Task: estimate the DFT-LDA result for a nanosheet of stannic selenide (SnSe₂) (remark: without LO-TO splitting).
Answer: top zone-centre optical mode 263 cm^-1

Q: What does GGA-PBEsol give for trigonal CuMnPt (space group #156) (remark: not the ground state)?
A: The average volume per atom is 13.4 Å3/atom.

Q: What does PET-OMAD-S (machine-learned potential) give for trigonal C₂Ge₂Si₃Sn (space group #156)?
A: The ΔE_f is 0.34 eV/atom.

Experimentally, Ni (fcc, Fm-3m) has an ordered moment of 0.6 μB (for Ni, 0 K, neutron diffraction).
Q: What does DFT-LDA give for hcp nickel?
A: The DOS near E_F (about ±0.2 eV) is 1.985 states/eV per atom, the average Fermi velocity is 1.989 10⁵ m/s, the electron spin polarization in an energy window around E_F is -82.44 % and the maximum local spin moment is 0.648 Bohr magnetons.

Q: What does SevenNet-0+D3(BJ) (machine-learned potential) give for GaAl2B3N6 (space group Cm) (+3% uniaxial strain along [100], other dimensions held)?
A: The E_strained − E_unstrained is 9.450 meV/atom and the σ_uniaxial (tensile > 0) is 11.55 GPa.

Q: What does GGA-PBEsol give for orthorhombic Ba₄O₁₀Ti₃ (space group #64) (-2.4% uniaxial strain along [010])?
A: The average volume per atom is 13.4 Å3/atom.

Q: What does PET-OMAD-S (machine-learned potential) give for orthorhombic NbW₅ (space group #65)?
A: The ΔE_f is -0.03 eV/atom.

Q: What does GGA-PBE give for monoclinic Al₂GaIn₂P₅ (space group #8) (-3% biaxial strain in the (001) plane, other dimensions held)?
A: The average nearest-neighbour interatomic distance is 2.372 Å, the minimum first-shell distance around Al is 2.326 Å and the maximum distance from Al to its first-shell neighbors is 2.364 Å.

Task: estimate the DFT-LDA result for GaAlSb2 (space group P-4m2) (+1% uniaxial strain along [110]).
Answer: average volume per atom 28.2 Å3/atom

Q: What does GGA-PBEsol give for rhombohedral ClCu₃S₃Te (space group #160) (+2% biaxial strain in the (0001) plane)?
A: The ε_zz (z normal to the (0001) plane) is -1.429 %.

Q: What does GGA-PBE give for orthorhombic NbO₆Pb₂Sc (space group #38) (-4.5% biaxial strain in the (100) plane, other dimensions held)?
A: The average nearest-neighbour interatomic distance is 2.039 Å, the minimum first-shell distance around Sc is 1.974 Å and the maximum distance from Sc to its first-shell neighbors is 2.133 Å.

Task: estimate the GGA-PBE result for RuCo2Si6 (space group P-3m1).
Answer: a-axis lattice constant 3.804 Å, lattice parameter c 9.738 Å, D_calc 5.271 g/cm^3, average nearest-neighbour interatomic distance 2.307 Å, minimum first-shell distance around Si 2.254 Å and maximum distance from Si to its first-shell neighbors 2.692 Å

Task: estimate the r2SCAN+D3(BJ) result for monoclinic S₄SeTe₃Ti₄ (space group #6).
Answer: average volume per atom 23.4 Å3/atom

Task: estimate the TPSS result for tetragonal GePdRu (space group #129) (+3% biaxial strain in the (001) plane).
Answer: DOS near E_F (about ±0.2 eV) 1.127 states/eV per atom, electron spin polarization in an energy window around E_F -8.79 % and maximum local spin moment 0.443 Bohr magnetons

Q: What does GGA-PBEsol give for Si2GeO6 (space group C222) (-0.8% biaxial strain in the (001) plane)?
A: The CBM effective mass is 0.54 mₑ.

Task: estimate the DFT-LDA result for tetragonal BaMnPb₂ (space group #139).
Answer: DOS near E_F (about ±0.2 eV) 0.772 states/eV per atom and maximum local spin moment 3.624 Bohr magnetons

Task: estimate the GGA-PBEsol result for cubic Al₃GaN₄ (space group #215) (+5.4% shear strain between [001] and [110]) (remark: without LO-TO splitting).
Answer: top zone-centre optical mode 716 cm^-1

Task: estimate the GGA-PBEsol result for orthorhombic GaInSeTe (space group #57).
Answer: ΔE_f -0.36 eV/atom

Task: estimate the AM05 result for hexagonal HfN₂Zr (space group #187) (+0.5% uniaxial strain along [1-100]).
Answer: DOS near E_F (about ±0.2 eV) 0.268 states/eV per atom

Task: estimate the GFN1-xTB (tight binding) result for tetragonal CGe₂Si (space group #115) (-2% biaxial strain in the (100) plane).
Answer: average volume per atom 17.6 Å3/atom

Q: What does PBE+SOC give for B2 MoW (space group #221)?
A: The DOS near E_F (about ±0.2 eV) is 0.540 states/eV per atom and the average Fermi velocity is 5.853 10⁵ m/s.

Task: estimate the GGA-PBE result for tetragonal MoO₆W (space group #99) (-1.5% biaxial strain in the (001) plane).
Answer: E_strained − E_unstrained 7.466 meV/atom

Q: What does PET-OMat-S (machine-learned potential) give for orthorhombic CHfN₃Zr₃ (space group #38)?
A: The frequency of the lowest Γ-point optical mode (negative values denote imaginary frequencies) is 120.1 cm^-1.

Task: estimate the GGA-PBEsol result for Mn3Ni2AgP3 (space group Amm2) (+1.6% biaxial strain in the (001) plane).
Answer: magnetization M 0.75 Bohr magnetons per atom

Experiment gives CdIn2Te4 (I-4) a band gap of 1.15 eV (indirect).
Task: estimate the HSE06@PBE result for defect chalcopyrite cadmium indium telluride.
Answer: calculated E_g 1.51 eV

As measured, InMo3Te3 (P63/m) has a = 9.38, c = 4.58 Å.
Q: What does GGA-PBE give for hexagonal InMo₃Te₃ (space group #176)?
A: The a-axis lattice constant is 9.637 Å, the lattice parameter c is 4.604 Å, the D_calc is 7.044 g/cm^3, the average nearest-neighbour interatomic distance is 2.869 Å, the minimum first-shell distance around Mo is 2.653 Å and the maximum distance from Mo to its first-shell neighbors is 2.888 Å.

Task: estimate the PET-OMAD-S (machine-learned potential) result for tetragonal Al₂InN₄Sc (space group #82).
Answer: elastic constant C44 95.22 GPa, VRH Poisson's ratio 0.325, longitudinal sound speed in the polycrystalline material 7.484 km s⁻¹, polycrystalline transverse sound velocity 3.813 km s⁻¹ and Debye temperature from elastic constants 548.5 K

Q: What does rVV10 give for Na3Hg (space group Fm-3m)?
A: The average volume per atom is 28.1 Å3/atom.

Task: estimate the GGA-PBE result for tetragonal PPbSY (space group #123) (-3% biaxial strain in the (001) plane).
Answer: frequency of the lowest Γ-point optical mode (negative values denote imaginary frequencies) 63.62 cm^-1

Task: estimate the MACE-MPA-0 (machine-learned potential) result for monoclinic GeSn₃ (space group #15) (-1.2% biaxial strain in the (001) plane).
Answer: E_strained − E_unstrained 1.516 meV/atom and avg. in-plane stress (+ = tension) -0.788 GPa

Q: What does RPBE give for rhombohedral CdHgSeTe (space group #160) (at 2 GPa)?
A: The calculated E_g is 0.00 eV.

Q: What does PET-OMat-S (machine-learned potential) give for monoclinic IrNiSi₂Ti₂ (space group #11)?
A: The bulk modulus B_0 is 185 GPa.